First-principles data

[HISS] Cs2LiTlCl6 [No. 225], under biaxial strain of +1.5% in the (001) plane: calculated band gap = 3.4 eV